Simulation summary

HSE06@PBE gives lanthanum oxychloride (No. 129) a calculated minimum direct energy gap of 6.186 eV.